{"formula": "bare θ-TaN(0001), ending in Ta", "case": "surface Ta atom (bonded to H and 3 N, and to O of the adsorbate; level with the adsorbate-free surface's top heavy atom; one of 2 alike) beside reacted MeOH (split into CH3O (on Ta) and H (on Ta)), surface coverage 1.12 nm⁻²", "xc": "r²SCAN ΔSCF on r²SCAN+rVV10 geometries", "remark": "its lab check passed, but had no case like this; the surface is metastable, as it has a lower form; other products may be lower", "Ta 4f7/2 binding energy shift relative to the substrate peak [eV]": -0.48, "ΔBE_initial(Ta 4f7/2) vs. substrate peak [eV]": -0.04, "final-state contribution to the Ta 4f7/2 core-level shift relative to the substrate peak [eV]": -0.44}